Simulation summary

According to PBE, W2VCrN4 [Pmm2] (2 + 2 superlattice) has an average DOS within approximately ±0.4 eV of the Fermi level of 0.551 states/eV per atom. At the revPBE level, Pd2Fe2CoPtNi2 [Pmmm, No. 47] (1:1 superlattice) shows an average DOS within approximately ±0.4 eV of the Fermi level of 0.847 states/eV per atom, a near-EF spin polarization of -56.42 % and a highest spin moment of any atom of 3.164 μB. At the r²SCAN level, CoNiPtCu3 [P3m1, No. 156] (2:2 superlattice) shows an average DOS within approximately ±0.4 eV of the Fermi level of 0.668 states/eV per atom, a near-EF spin polarization of -49.35 % and a highest spin moment of any atom of 2.005 μB. At the PBE level, TiWAl2Co2 [Imm2, No. 44] (1:1 superlattice) shows an average DOS within approximately ±0.4 eV of the Fermi level of 1.168 states/eV per atom. At the PBE level, InBNSb [R3m, No. 160] shows an average DOS within approximately ±0.4 eV of the Fermi level of 0.137 states/eV per atom. At the PBEsol level, Ni2SnBi [P-6m2, No. 187] (3:3 superlattice) shows an average DOS within approximately ±0.4 eV of the Fermi level of 0.551 states/eV per atom. According to r²SCAN, MnNi3Zn4 [P4/mmm, No. 123] has an average DOS within approximately ±0.4 eV of the Fermi level of 0.440 states/eV per atom, a near-EF spin polarization of -29.39 % and a highest spin moment of any atom of 3.392 μB. At the PBEsol level, Ti2Cr2CN3 [Cmmm] (1 + 1 superlattice) shows an average DOS within approximately ±0.4 eV of the Fermi level of 0.590 states/eV per atom, a near-EF spin polarization of 22.46 % and a highest spin moment of any atom of 1.485 μB. At the PBEsol level, HfTiN [P-421m, No. 113] (2:2 superlattice) shows an average DOS within approximately ±0.4 eV of the Fermi level of 0.488 states/eV per atom. According to LDA, TaW3 [R-3m, No. 166] has an average DOS within approximately ±0.4 eV of the Fermi level of 0.408 states/eV per atom. According to PBE, ordered NiGe0.5Si0.5 [Pmc21, No. 26] has an average DOS within approximately ±0.4 eV of the Fermi level of 0.301 states/eV per atom. At the PBE level, HfZrVN3 [P3m1, No. 156] (remark: doubtful) shows an average DOS within approximately ±0.4 eV of the Fermi level of 0.547 states/eV per atom. According to LAK, Zr3CN [R32, No. 155] has an average DOS within approximately ±0.4 eV of the Fermi level of 0.570 states/eV per atom. At the TPSS level, VCrS4 [I-4, No. 82] (1:1 superlattice) (remark: doubtful: the average over energy may be far from the value at the Fermi level itself, and can even change the other way) shows an average DOS within approximately ±0.4 eV of the Fermi level of 0.368 states/eV per atom and a near-EF spin polarization of 97.24 %. According to RPBE, cubic perovskite SrTaO3 [Pm-3m, No. 221] (remark: doubtful) has an average DOS within approximately ±0.4 eV of the Fermi level of 0.224 states/eV per atom. According to PBEsol, AuCuSn [I4/mmm, No. 139] has an average DOS within approximately ±0.4 eV of the Fermi level of 0.303 states/eV per atom. At the PBEsol level, ordered MnAs0.5P0.5 [Pmc21, No. 26] (1:1 superlattice) shows an average DOS within approximately ±0.4 eV of the Fermi level of 0.614 states/eV per atom, a near-EF spin polarization of -41.83 % and a highest spin moment of any atom of 1.601 μB. According to PBE+SOC, InNb3 [Pm-3n] (remark: doubtful: the average over energy may be far from the value at the Fermi level itself, and can even change the other way) has an average DOS within approximately ±0.4 eV of the Fermi level of 1.310 states/eV per atom. According to PBEsol, Al3Au [I4/mmm] has an average DOS within approximately ±0.4 eV of the Fermi level of 0.350 states/eV per atom. At the WC level, ordered PtNiGe0.5Si1.5 [Pm, No. 6] shows an average DOS within approximately ±0.4 eV of the Fermi level of 0.264 states/eV per atom. At the PBE level, NiPtAg2Cu4 [P4/mmm, No. 123] (2:2 superlattice) shows an average DOS within approximately ±0.4 eV of the Fermi level of 0.408 states/eV per atom. At the LDA level, Ga4PAsBiSb [Cm, No. 8] (2:2 superlattice) (remark: doubtful: the k-mesh, or the interpolation on it, may be too coarse) shows an average DOS within approximately ±0.4 eV of the Fermi level of 0.088 states/eV per atom. According to PBEsol, fcc Pd (remark: doubtful) has an average DOS within approximately ±0.4 eV of the Fermi level of 1.639 states/eV per atom. According to r²SCAN, hcp Os has an average DOS within approximately ±0.4 eV of the Fermi level of 0.583 states/eV per atom, a direction-averaged ωp of 8.618 eV, a basal-plane Drude plasma energy ħω_p of 8.101 eV, a Drude plasma frequency for light polarized along c of 9.567 eV, a direction-averaged ρλ of 5.565 10⁻¹⁶ Ω m² and a basal-plane resistivity scaling figure of merit (ρ0λ) of 6.475 10⁻¹⁶ Ω m².